Calculated properties

When an O atom (bonded to 3 Ga; 2.88 Å from the defect) at interstitial H (charge -1; as H on metal; nearest metals Ga at 1.6 Å, Zn at 2.1 Å, Zn at 2.8 Å, Ga at 2.9 Å and Zn at 3.5 Å) in amorphous Ga-Zn-O with Ga:Zn = 2:1 is calculated with r²SCAN (remark: not checked against measurements; a learned potential made the glass; usually not the lowest form at this charge; includes a lasting rearrangement of the glass; without the cell's charged background, about 0.2 eV higher per unit of positive charge; with the core hole its sign may differ), the O 1s binding energy shift in the initial-state approximation, relative to the O mean in the pristine film is 0.45 eV and the initial-state contribution to the O 1s binding energy shift, referenced to the same atom with no defect present is -0.36 eV.

When an O atom (bonded to 1 In and 3 Zn; 3.13 Å from the defect) at interstitial H (charge -1; as H on metal; nearest metals Zn at 1.8 Å, In at 1.9 Å, Zn at 2.3 Å, Zn at 2.9 Å and In at 3.5 Å) in amorphous In-Zn-O with In:Zn = 2:1 is calculated with r²SCAN (remark: such values missed their lab check; a learned potential made the glass; usually not the lowest form at this charge), the C_Q (e²qQ/h) of ¹⁷O is 2.06 MHz and the quadrupolar asymmetry is 0.37.

We ran rev-vdW-DF2 on Ti(CH₃)Cl₃ on aluminum-terminated γ-TiAl(110) with a pre-existing hydrogen coverage of 8.8 atoms per nm² (1.37 nm² surface supercell) and found that its net QTAIM charge on the adsorbate is -1.72 e, its adsorption-induced work function change is 0.55 eV and its highest harmonic wavenumber of the adsorbate is 3003 cm^-1.

When Mg on Si's site in TiSi2 (Cmcm) (the lowest of the inequivalent sites) is calculated with optB86b-vdW on r2SCAN geometries (remark: not checked against measurements), the heat of solution of magnesium (references: bulk Mg and bulk Si) is 0.74 eV.

We ran r2SCAN+rVV10 on a short-circuited Pt(111)/wurtzite AlN(0001)/Pt(111) capacitor (8 cation planes thick, fcc Pt strained to fit the film, abrupt single-domain model, with 1/3 H added for each outermost cation at its top interface, polarized away from the top interface, planes counted from the interface that the polarization points away from) (remark: not checked against measurements; an electrode reconstructed) and found that its DOS(EF) of cation plane 1 is 0.0044 per eV per cation, its DOS(EF) of cation plane 2 is 0.00074 per eV per cation, its DOS(EF) of cation plane 3 is 7.7e-05 per eV per cation, its DOS(EF) of cation plane 4 is 2.4e-05 per eV per cation, its DOS(EF) of cation plane 5 is 9.6e-05 per eV per cation and its DOS(EF) of cation plane 6 is 0.00054 per eV per cation.

When GaN with dual cation substitution by Ca (8.33%) and Hf (8.33%) in the layered-hexagonal (h-BN-type) phase, layers held planar (pinned to the wurtzite polymorph's (0001) surface mesh, biaxial in-plane strain of +2%, cation disorder from a single Ga₄₀Ca₄Hf₄N₄₈ SQS) is calculated with r2SCAN+rVV10, the effective coordination of N atoms is 3.2 and the average bond length lav of N is 1.931 Å.

When Mg at the Al position neighboring Mg at the Al position in theta-Al₂O₃ (#12) (charge +1, spin 3/2, on the Al site with 4 O at a mean 1.77 Å and the Al site with 6 O at a mean 1.93 Å, about C1 symmetry, nucleus: Al with 6 O at 1.88 to 1.93 Å, 1.88 Å from the atom with the most spin) is calculated with DD-PBE0 on HSE06 geometries, the aluminum-27 nuclear quadrupole coupling eQV_zz/h is 2.06 MHz and the ∫(ρ↑ − ρ↓) dV over the atom's Voronoi cell is -0.006 electrons.

We ran r2SCAN molecular dynamics on one impact of a neutral 25 eV Ar atom on β-phase Si₃N₄(0001), clean and reconstructed (target at 0 K, bombarded at normal incidence, line of incidence 1.78 Å from N (0.8 Å below the surface) and 0.46 Å from Si (1.9 Å below), depth zero at the highest host atom, negative on the vacuum side) (remark: one trajectory, not a mean) and found that its potential energy change ΔV at 42.3 fs along the trajectory is 12.84 eV, its potential energy change ΔV at 58.6 fs along the trajectory is 14.82 eV, its potential energy change ΔV at 74.4 fs along the trajectory is 14.10 eV, its potential energy change ΔV at 89.1 fs along the trajectory is 12.98 eV, its potential energy change ΔV at 117 fs along the trajectory is 8.49 eV and its potential energy change ΔV at 130.8 fs along the trajectory is 6.32 eV.

We ran RPBE//rev-vdW-DF2 on the reaction HfCpCl3(g) + 3 SiH2Cl2(g) → HfSi(s) + CpH(g) + 2 SiHCl3(g) + 3 HCl(g) (remark: this method missed its lab check, putting depositions too far uphill) and found that its reaction energy without zero-point or thermal corrections is 3.67 eV, its Gibbs free energy change at 200 °C for gaseous reactants and products each at 1 bar is 2.57 eV, its Gibbs free energy change at 300 °C for gaseous reactants and products each at 1 bar is 2.35 eV and its Gibbs free energy change at 400 °C for gaseous reactants and products each at 1 bar is 2.13 eV.

When the O atom (of those within 4 Å) whose 1s level changes most at an O vacancy holding one H (charge +1) in amorphous mixed oxide of indium, gallium and zinc in the atomic proportions 2:1:2 is calculated with r2SCAN ΔSCF (remark: not checked against measurements; a learned potential made the glass; some sites include a lasting rearrangement of the glass), the 1σ spread of the O 1s core-level binding-energy shift over 21 sites is 0.34 eV.

When a Zn atom (bonded to 4 O; 3.43 Å from the defect) at interstitial H (charge +1; as a hydroxyl; nearest metals Ga at 2.4 Å, In at 2.5 Å, Zn at 2.6 Å, Zn at 2.7 Å and In at 3.2 Å) in amorphous mixed oxide of indium, gallium and zinc in the atomic proportions 2:1:3 is calculated with r²SCAN (remark: not checked against measurements; a learned potential made the glass; includes a lasting rearrangement of the glass; without the cell's charged background, about 0.2 eV higher per unit of positive charge; with the core hole its sign may differ), the Zn 1s binding energy shift in the initial-state approximation, relative to the Zn mean in the pristine film is -0.36 eV and the initial-state contribution to the Zn 1s binding energy shift, referenced to the same atom with no defect present is 0.19 eV.

We ran harmonic transition-state theory on RPBE//rev-vdW-DF2 on SiCl₄(ad) → SiCl₃(ad) + Cl(ad) on Ni/Si-terminated NiSi(111) precovered with 7.8 × 10¹⁴ Ni atoms/cm² (1.16 nm² surface supercell) (remark: DFT didn't follow the whole path; may be too fast, as any rise to the separated fragments isn't counted) and found that its log10 of the reactive sticking coefficient at 300 °C is -6.9.

When a bilayer of WSiGeN4 (N-Ge-N-W-N-Si-N from the bottom) on MoSi2N4 in AbBcBbA BaAcAaB stacking (stacking notation starts at the bottom, capitals mark anions, common in-plane lattice imposed on the layers) is calculated with LDA (remark: not checked against measurements), the vdW gap d_vdW (atomic plane to atomic plane) is 2.802 Å, the potential step (top vacuum minus bottom vacuum) is 623.3 mV, the interlayer shear mode of rigid layers is 22.5 cm^-1 and the LB mode frequency (rigid-layer approximation) is 29.2 cm^-1.

We ran rev-vdW-DF2 on (CH₃)₂NNH₂(a) → N(CH₃)₂(a) + NH₂(a) on Ir(111) precovered with 7.8 × 10¹⁴ CO/cm² (1.03 nm² surface supercell) (remark: the layer rearranges into a higher form than its reference, and a lower one may exist) and found that its breaking N–N bond length in the transition state is 3.20 Å, its magnitude of the imaginary frequency at the transition state in the rigid-slab approximation is 85 cm^-1, its net adsorbate charge at the transition state from Bader analysis is -0.26 e and its ZPE correction to Ea,fwd is -0.21 eV.

We ran ωB97M-V/SMD//B3LYP-D4 on the third intermediate in the aqueous cleavage of the Si-N bond of Si(OPO(OH)2)(OH)2-NHSiH3 (a cluster model of nitride in phosphoric acid) by HF with H3PO4 (3 further explicit waters, etchant at 1 mol/L, its parts already together, associative path; at this point: adduct) and found that its Wiberg bond index of the Si–N bond to the leaving group is 0.43, its IAO partial charge of the central Si is 1.91 e, its IAO charge on the leaving N is -0.94 e and its Wiberg bond order (WBO) of the new silicon–fluorine bond is 0.50.

We ran PBEsol ΔSCF on r2SCAN+rVV10 geometries on a surface Cu atom (bonded to 8 Cu, and to C of the adsorbate; 0.1 Å above the adsorbate-free surface's top heavy atom; one of 2 alike) beside the adsorbed product of the step ZnEt2 → ZnEt* + Et* on bare Cu(100) (coverage 0.99 per nm²) (remark: its lab check passed, but had no case like this; the product may have lower forms) and found that its EB(Cu 2p3/2) (EF = 0, calibrated to one experimental line) is 932.55 eV and its binding energy offset of the copper 2p3/2 photoemission peak from the substrate's own peak is -0.26 eV.

We ran PBEsol on r2SCAN+rVV10 geometries on the Ruddlesden-Popper phase Ba₄Ti₃O₁₀ ((001) film, in-plane biaxial strain of 0%, space group No. 42 (Fmm2), axes of the ideal parent RP cell, a ≤ b) (remark: not checked against measurements) and found that its mean Z*aa(Ba) is 2.75 e, its average Born effective charge of Ba along the b axis is 2.75 e, its average Born effective charge of Ba along the c axis is 2.83 e, its mean Z*aa(Ti) is 6.18 e, its average Born effective charge of Ti along the b axis is 6.18 e and its average Born effective charge of Ti along the c axis is 5.89 e.

We ran rev-vdW-DF2 on an ordered monolayer of the amine C10H6F17N (R-NH2 → RNH2*, R = 1H,1H,2H,2H-perfluorodecyl) on adsorbate-free Al(111) surface (1-molecule cell, 3.63 molecules/nm²) (remark: this kind of calculation missed its lab check; such changes were mostly too negative; a thicker slab binds a little more weakly) and found that its work function change upon coating is -1.26 eV.

When Si(OSiH₃)₂(SiH₃)-H + HF₂⁻ (Si-H cleavage in water, Si native oxide cluster model) (3 additional explicit H₂O, etchant at 1 mol L⁻¹, associative reaction path) is calculated with ωB97M-V/SMD//B3LYP-D4 (remark: this method missed its lab check), the TS1 electronic energy relative to infinitely separated reactants (Si-F bond forming, H transferring) is -23.2 kJ mol⁻¹, the electronic energy of the intermediate adduct with respect to the isolated reactants is -39.3 kJ mol⁻¹ and the ΔE‡_elec (separated reactants → TS2, Si–H bond rupture with H transfer) is 0.5 kJ mol⁻¹.

When interstitial C at the coincidence interface of Si-terminated CoSi2(111) with N-terminated wurtzite AlN(000-1) (1 solute per 1.10 nm², 9:13 surface unit cell match, twist angle 13.9°, AlN strain 0.7% and 0.7%) is calculated with RPBE (remark: not checked against measurements; an idealized interface, with no sites tried inside the AlN; it's nearly two separate defects in one place), the segregation energy from its most stable form, which pushes one Co off its site into an interstice, in bulk CoSi2 (negative if bound) (most stable site) is -1.99 eV.

We ran r²SCAN on Y at the symmetric Σ17 [001] tilt grain boundary with (530) boundary plane in bcc Mo (areal solute density 1/0.87 nm⁻²) (remark: not checked against measurements) and found that its segregation energy to the free surface, referenced to a substitutional solute in bulk Mo, most favourable site on either fracture surface (negative favours segregation) is -3.55 eV.

When Ce on Zn's site in Zn4SeS3 (P-43m) (an ordered alloy) is calculated with DD-RSH-CAM, the nearest-neighbour Ce–S distance, charge state +1 is 2.67 Å, the Ce dopant offset from the lattice site at q = +1 is 0.25 Å, the nearest-neighbour Ce–S distance, charge state 0 is 2.66 Å, the Ce dopant offset from the lattice site at q = 0 is 0.31 Å, the nearest-neighbour Ce–S distance, charge state -1 is 2.67 Å and the Ce dopant offset from the lattice site at q = -1 is 0.19 Å.

When an In atom (bonded to 5 O; to 6 O without the defect; 3.91 Å from the defect) at an O vacancy (charge +2; the missing O was bonded to 3 In and 1 Zn; nearest metals Zn at 2.1 Å, In at 2.5 Å, In at 2.6 Å, In at 2.8 Å and Zn at 3.1 Å) in amorphous mixed oxide of indium, gallium and zinc in the atomic proportions 5:1:3 is calculated with r²SCAN (remark: such values missed their lab check, which had only other elements; a learned potential made the glass; includes a lasting rearrangement of the glass), the ¹¹⁵In C_Q is -281 MHz and the quadrupolar asymmetry is 0.48.

We ran HSE on a Ga vacancy near the interface of Al2O3 on In0.5Ga0.5As(110) (1.0 Å into the In0.5Ga0.5As from interface 1, the upper (110) face of In0.5Ga0.5As against Al2O3, at a site bonded to 3 As + 1 O) (remark: one site in one model; shallow levels aren't counted; the defect moves or rebonds away from this site; includes a wider rearrangement of the stack) and found that its equilibrium charge state with EF = E_VBM of In₀.₅Ga₀.₅As is 1 e and its q(EF = E_CBM), In₀.₅Ga₀.₅As is -1 e.